Simulation summary

Q: What does SevenNet-0 (machine-learned potential) give for BaSrTi2O6 (space group Pmm2)?
A: The enthalpy of formation is -3.16 eV per atom.